Calculations on cubic ordered Mg0.75Cd0.25O (space group Pm-3m) with GGA-PBEsol yield an average electron effective mass of 0.25 mₑ.